First-principles data

Task: estimate the DFT-LDA result for the (11-20) face of rhombohedral ordered In0.2Ga0.4Al0.4Sb (R3m) (thickness t = 6.7 Å) (remark: doubtful: it includes the strain energy of another functional's geometry).
Answer: specific surface energy 0.63 J/m^2

Q: What does DFT (PBEsol) give for Na2TaNbO6 (R3m) (remark: doubtful)?
A: The harmonic average of the effective mass of holes over crystal directions is 1.629 m_0.